formula	symmetry	case	functional	remark	result
orthorhombic Zn2CdMg2Se5	Imm2	(100)-oriented surface, 4.1-Å-thick slab	HISS	-	E_vac − E_VBM 6.95 eV
monoclinic Ni2LaGeN	C2/c	neutral V_Ni, vs. pure elements, 30 atoms/cell	HSE06 hybrid DFT	doubtful: it includes the strain energy of another functional's geometry	defect formation energy 1.49 eV
trigonal VHf3C2As2	P3m1	neutral Va_As (next to 6 Hf), periodic cell with 32 atoms	r2SCAN meta-GGA	-	average outward movement of the atoms coordinating the defect site -0.006 Å; maximum host-atom displacement 0.056 Å
triclinic PtTeS4	P-1	-	r2SCAN+D3(BJ)	-	V/N 21.9 Å³/atom